Simulation summary

V2MoSi (P42/mmc) was studied in PET-OMat-S (machine-learned potential), where its formation energy equals -0.44 eV per atom. Within r²SCAN+SOC, a (001)-oriented surface of tetragonal La₄YSe₅ (I4/m, tetragonal) (9.0 Å film) (remark: doubtful) is found to have a density of states within about 0.2 eV of the Fermi level of 0.493 states/eV per atom. Neutral V_Ti (next to 4 O) in tetragonal Ti₈CO₄ (P4̄m2, tetragonal) (26-atom cell) was studied in HISS, where its density of states within about 0.4 eV of the Fermi level equals 0.428 states/eV per atom. Within DFT (r2SCAN), tetragonal K₂Li₃AgV₂O₈ (P4̄, tetragonal) is found to have a mean electron effective mass of 2.25 electron masses.